aqueous-phase ligand exchange equilibrium [Ga(H2O)6]³⁺ + CH5N ⇄ [Ga(CH5N)(H2O)5]³⁺ + H2O, ligand, in any protonation state: methylamine; r2SCAN-D4/SMD//B3LYP-D4 with 12 explicit outer waters (remark: the same calculation in ωB97M-V/SMD missed its lab check; the method's mean absolute error on like measurements is 1.9 log units); lg K for complex formation at 25 °C 6.2
beta-Si3N4 (P63/m), Zn on Si's site, net spin 1 μB at charge -1 and 0 μB at charge -2; HSE06 (remark: such values missed their lab check); photoluminescence linewidth at 0 K for recombination of a conduction-band electron with the defect in charge state -1 0.64 eV; FWHM at 0 K of the luminescence from hole capture by a centre of charge -2 0.53 eV
protonolysis reaction TiF4 + CH3CH(CH3)OH → Ti(CH3CH(CH3)O)F3 + HF in the gas phase; r2SCAN-D4//ωB97X-D3(BJ) (remark: the same calculation in ωB97M-V missed its lab check on activation energies; the saddle lies below the separated products); enthalpic barrier at 298 K from infinitely separated reactants along the singlet reaction path 1.7 kJ mol⁻¹
a-InGaZnO (In:Ga:Zn = 10:1:1), O atom (of a hydroxyl; neighbours In at 2.11 Å (which has 6 O), In at 2.14 Å (6 O); H at 0.983 Å; 0.98 Å from the defect) at interstitial H (charge -1; as a hydroxyl; nearest metals In at 2.6 Å, Ga at 2.7 Å, In at 2.7 Å, In at 3.1 Å and Zn at 3.2 Å); HSE06 on r2SCAN geometries (remark: such values missed their lab check; a learned potential made the glass; metals trap two of the electrons, and in HSE06 such forms are almost never as stable as charge +1; includes a lasting rearrangement of the glass); ¹⁷O C_Q -6.02 MHz; EFG tensor asymmetry 0.79
Fe–Re pair (neutral atoms, isolated), lowest-energy state found, with respect to the isolated atoms; scalar-relativistic PBE0 (remark: not checked against measurements); interatomic potential energy U(r) at r = 0.3 Å 10653.5 eV; interatomic potential energy U(r) at r = 0.35 Å 7053.3 eV; interatomic potential energy U(r) at r = 0.4 Å 4765.9 eV; interatomic potential energy U(r) at r = 0.45 Å 3318.6 eV; interatomic potential energy U(r) at r = 0.5 Å 2376.5 eV; interatomic potential energy U(r) at r = 0.6 Å 1279.3 eV
F on O's site in amorphous In2O3, at an O site originally bonded to In at 2.09 Å, In at 2.10 Å, In at 2.17 Å; r²SCAN (remark: a learned potential made the glass; not checked against measurements; one site in one model; in a larger cell the conduction band may take its electrons); (+/-) charge transition level below the CBM -1.38 eV
hcp Ru (11-23)[1-100] symmetrical tilt grain boundary containing P, substitutional at Ru site, 3.63 solute atoms/nm²; r²SCAN (remark: the solute changed the boundary's structure); minimum P-Ru distance 2.24 Å; P solute Bader net charge -0.22 e; change in grain boundary normal expansion with respect to the clean boundary -0.14 Å
dissociation of adsorbed cyclo[CCCH2CH2CHCHCH2CH] into cyclo[CCCH2CHCHCHCH2CH]* and H* on Rh(211); RPBE//rev-vdW-DF2 (remark: not checked against measurements); reaction energy E_rxn, non-interacting separate adsorbates 0.01 eV
bare a-InGaZnO4 surface, Si atom (in C2H8NSi; bonded to 2 H and N, and to O of the surface) of reacted SiH3(NMe2) (split into C2H8NSi (on O and Zn) and H (on Ga)), adsorption density 0.86 nm⁻²; HSE06 ΔSCF on r2SCAN+rVV10 geometries (remark: not checked against measurements; one small patch, and a learned potential made the glass; other products may be lower); core-level Si 2p3/2 binding-energy shift (relative to Si bonded to 3 H and N in gaseous SiH3(NMe2)) 0.87 eV
gas-phase reaction InMe3 + H2O → InMe2(OH) + CH4; transition-state theory on ωB97M(2)//PBE0-D3(BJ) (remark: not checked against measurements; the barrier from the reactants' complex may be much higher); log10 of the pseudo-first-order rate constant in s⁻¹ at 100 Pa of co-reactant and 200 °C -2.0; log10 of the pseudo-first-order rate constant in s⁻¹ at 100 Pa of co-reactant and 300 °C -1.1; log10 of the pseudo-first-order rate constant in s⁻¹ at 100 Pa of co-reactant and 400 °C -0.5
polar orthorhombic (Pca21) ZrO2 with Bi on 18.8% of the cation sites and compensating vacancies on 4.69% of the O sites, fully relaxed Zr26Bi6O61 supercell, one special quasi-random structure; HSE06 (remark: not checked against measurements; a more distorted form of the stress-free polar phase is lower); calculated bandgap (counting any defect levels) 3.68 eV
copper dialuminide (I4/mcm, #140), freestanding 0.71 nm thick membrane with (110) surface orientation, made, 7-atomic-layer slab, both surfaces Al-terminated, unrelaxed spacing of 0.77 Å to the subsurface Cu layer, T = 300 K, transport along [001]; PBEsol on rescaled r2SCAN geometries (remark: not checked against measurements); width-normalised Sharvin conductance G_Sh/W 9.11 G₀/nm; ballistic electrical conductance divided by cross-section area 0.996 ×10¹⁵ S/m²; ballistic conductance per unit area relative to bulk 0.871; CRTA conductivity divided by the bulk value at identical τ 0.720
transfer of one Cl atom from adsorbed Al(N(CH3)2)Cl2 to the Al-terminated γ-TiAl(110) surface to leave adsorbed Al(N(CH3)2)Cl; harmonic transition-state theory on r2SCAN+rVV10//rev-vdW-DF2 (remark: the same calculation in rev-vdW-DF2 missed its lab check on barriers; the slab's lower magnetic state isn't used); log10 of the forward rate constant in s⁻¹ at 200 °C 9.5; log10 of the forward rate constant in s⁻¹ at 300 °C 10.1; log10 of the forward rate constant in s⁻¹ at 400 °C 10.5; base-10 logarithm of the per-site reverse rate constant in s⁻¹ at 300 °C and unit coverages 11.6; log10 of the reactive sticking coefficient at 300 °C 0.0
aqueous species TiCl3(H2O)3⁺, octahedral, S = 0; B3LYP-D4/C-PCM with no outer waters; titanium–chlorine bond length 2.238 Å; Ti–O(H2O) bond length 2.107 Å
all-amorphous HfO2-on-InGa3Zn2O8 stack, O atom (bonded to 2 Ga at 1.79 to 1.89 Å and 1 In at 2.09 Å; 2.0 Å into the amorphous InGa3Zn2O8 from the interface) in a stack; HSE06 (remark: one small model of the interface); O IAO charge (ground state) -0.80 e
gas-phase reaction Al(CH3CH(CH2)CH3)2I → Al(CH3CH(CH2)CH3)(CH3)I + CH3CHCH2; transition-state theory on r2SCAN-D4//PBE0-D3(BJ) with Lindemann falloff (remark: the same calculation in ωB97M-V missed its lab check on main-group rates); log₁₀ of the unimolecular rate constant k_uni (s⁻¹) at 300 °C in 100 Pa of N2 1.2
lone K atom on free-standing graphene with a divacancy edge-decorated by one H per rim atom (4 rim atoms); RPBE on r2SCAN+rVV10 geometries (remark: not checked against measurements); cross-layer diffusion barrier starting at the landing site 4.28 eV
NbSi2 (P6222), Ni on Si's site; RPBE + defect scattering theory (remark: not checked against measurements); average residual resistivity per at.% over crystal directions, dilute limit 50.7 μΩ cm per at.%
gas-phase dissociative electron attachment e⁻ + NiF(dmamp) → NiF⁻ + dmamp, dmamp: 1-dimethylamino-2-methyl-2-propoxo; PBE0-D3(BJ)//ωB97X-D3(BJ) (remark: not checked against measurements; a ground state's spin is unsure); E_th (thermochemical, 0 K) 3.02 eV
acidic Mo–O hydrolysis (cluster: MoO2(OH)-OMoO2OH, model for: MoO3, etchant: aq. H3O⁺), 1 M etchant, +3 explicit H2O, hydrolytic cleavage; ωB97M-V/C-PCM//B3LYP-D4 (remark: this method missed its lab check; rough, as its top isn't a saddle; probably too high, as the hydronium must stay beside the bond; the metal has fewer neighbors than in many solids, so may react far more easily than its film; the metal may hold too few waters; ωB97M-V's barriers on metals are below measured ones; forms with a further bridge, which can be much lower, were left out); largest free energy barrier at 25 °C measured from the reactants or any preceding minimum 68.4 kJ mol⁻¹; log10 of the Eyring rate constant per bond (s⁻¹) at 25 °C and 1 M etchant 0.8
amorphous indium-zinc oxide (1:1 In:Zn), O vacancy (charge +1; the missing O was bonded to 4 In; nearest metals In at 1.9 Å, In at 2.2 Å, In at 2.7 Å, In at 2.7 Å and Zn at 3.1 Å); r²SCAN (remark: not checked against measurements; a learned potential made the glass; it may ionize in a larger cell; this form is never the stable one in HSE06); overall ESR hyperfine broadening from In, Ga and H nuclei (standard deviation σ) 361.3 mT; rms EPR linewidth ΔB_rms (whole pattern, In, Ga and H hyperfine structure, top-contributing nucleus left out) 50.8 mT; effective fraction of the ~160-atom cell over which the spin is delocalised (participation ratio) 0.072
gas-phase dissociative electron attachment e⁻ + GaCl(OMe) → GaCl + OCH3⁻; PBE0-D3(BJ)//ωB97X-D3(BJ) (remark: not checked against measurements); E_th (thermochemical, 0 K) 0.01 eV
tantalum (Im-3m, #229), free-standing wire, 1.24 nm across and running along [111],, 19-atom repeat unit; PBEsol on rescaled r2SCAN geometries (remark: this method missed its lab check on elements' work functions); workfunction ϕ 4.29 eV
gas-phase reaction Sc(NCO)3 → Sc(NCO)2 + NCO; a collision-limit estimate on r2SCAN-D4//PBE0-D3(BJ) (remark: not checked against measurements); log10 of the upper limit to the high-pressure-limit rate constant (s⁻¹) at 200 °C -36.4; log10 of the upper limit to the high-pressure-limit rate constant (s⁻¹) at 300 °C -26.7; log10 of the upper limit to the high-pressure-limit rate constant (s⁻¹) at 400 °C -19.9
interstitial La atom in sp²-bonded a-BN, Fermi energy at midgap; r2SCAN+rVV10 on r2SCAN geometries (remark: not checked against measurements; the glass is a bond-switching model); stable charge state q 1 e
amorphous In-Ga-Zn oxide (In:Ga:Zn = 3:1:1), O atom (bonded to 4 In; 3.39 Å from the defect) at an O vacancy (charge +2; the missing O was bonded to 2 In and 1 Zn; nearest metals In at 2.6 Å, In at 2.6 Å, Zn at 2.9 Å, Ga at 3.1 Å and In at 3.5 Å); r²SCAN (remark: not checked against measurements; a learned potential made the glass; includes a lasting rearrangement of the glass; without the cell's charged background, about 0.2 eV higher per unit of positive charge; with the core hole its sign may differ); initial-state contribution to the O 1s binding energy shift from the average over O atoms in the defect-free film 0.05 eV; O 1s BE shift (initial state only, same atom, defective minus pristine) -0.10 eV
Si_3≡C• defect near the interface of SiO2 on the polar faces of 4H-SiC, 0.8 Å into the 4H-SiC from interface 2, the C face, (000-1), of 4H-SiC against SiO2, total charge 0, reaction: C-H + H2O → C-OH + H2; HSE06 (remark: one path at one site in one model; an end point may not be fully relaxed; not checked against measurements); E_a,rev 3.86 eV
bare W(110) surface, reaction Hf(NMe2)4 → C8H23HfN4* + H* (by C-H scission; Hf(NMe2)4 = tetrakis(dimethylamido)hafnium) at a full inhibitor layer of N,N-dimethylaniline (bound by PhNMe2 → C8H10N* + ½ H2; 2.0 per nm²), less one molecule per cell,, 1.48 nm² surface unit cell; rev-vdW-DF2//r2SCAN+rVV10 (remark: not checked against measurements); E_TS relative to the separated reactants -0.34 eV; reaction barrier from the adsorbed state 0.45 eV; ΔE_TS = E_TS(with inhibitor) − E_TS(without inhibitor), best site on each surface 2.70 eV; reaction energy to the adsorbed products, relative to the separated reactants -1.46 eV
HfO2/SiO2 on Si(001) (model 2), mean line of the regular Si atoms inside the amorphous SiO2 on the channel's upper face in a stack; r2SCAN ΔSCF on HSE06 geometries (remark: one small model of the interface; the frozen core made Si's shifts 12% too large in test molecules; includes this model's interface dipole); Si 2p BE shift (reference: mean Si⁰ peak position inside the Si layer) 4.13 eV
Au adatom on porous free-standing graphene lacking one six-atom ring, with 6 in-plane O atoms taking the place of the rim atoms; RPBE on r2SCAN+rVV10 geometries (remark: the same calculation in r2SCAN+rVV10 missed its lab check; the saddle is unconfirmed); E_TS − E_free atom for penetration through the sheet 0.84 eV; energy relative to an adatom on the pristine sheet at the transition state for passing through 0.63 eV
a-InGaZnO (In:Ga:Zn = 2:1:1), O atom (of a hydroxyl; neighbours Zn at 2.02 Å (which has 4 O), Zn at 2.09 Å (5 O), In at 2.17 Å (6 O); H at 0.996 Å; 1.0 Å from the defect) at interstitial H (charge +1; as a hydroxyl; nearest metals Zn at 2.4 Å, In at 2.6 Å, Zn at 2.6 Å, Ga at 2.7 Å and In at 2.8 Å); HSE06 ΔSCF on r2SCAN geometries (remark: a learned potential made the glass; includes a lasting rearrangement of the glass; without the cell's charged background, about 0.2 eV higher per unit of positive charge); O 1s core-level binding energy shift relative to the O average in the defect-free film 1.04 eV
gaseous W(OH)4⁺, doublet, cation of: tetrahydroxotungsten; ωB97X-D3(BJ); distance from central W to ligand O 1.828 Å; smallest O–W–O valence angle 97 °; largest ∠O–W–O 132 °